Computed values

| crystal | symmetry | theory | result |
|---|---|---|---|
| monoclinic Sn$_2$Sb$_2$Te$_4$Se | #8 | DFT (r2SCAN) | average distance from Se to its 4 nearest neighbors 2.958 Å; average distance from Te to its 4 nearest neighbors 3.077 Å |
| rhombohedral VMo$_6$ | #166 | DFT-PBEsol | DOS within ~0.2 eV of E$_F$ 0.524 states/eV per atom; polycrystalline shear modulus in the Voigt-Reuss-Hill approximation 123.7 GPa; isotropic Young's modulus in the Voigt–Reuss–Hill (VRH) scheme 322.2 GPa; C11 428.2 GPa; C12 179.8 GPa; C13 203.9 GPa |